1. cesium silver bromide (Cs4AgBr3) (space group Cmmm, #65): vdW-DF2 average volume per atom 50 Å³/atom
2. CaAu2Al (space group Cmcm): PET-OMat-S (machine-learned potential) average volume per atom 21 Å³/atom
3. zirconium selenide (ZrSe2) (space group Fd-3m, #227): hybrid DFT (HSE06) average volume per atom 26 Å³/atom
4. Ag2HgSiOSe3 (space group Cm, #8): DFT-PBEsol average volume per atom 23 Å³/atom